Computed values

At the HSE level, Hf5TiZr2O2 in I4/mmm, tetragonal shows a theoretical band gap of 0.00 eV.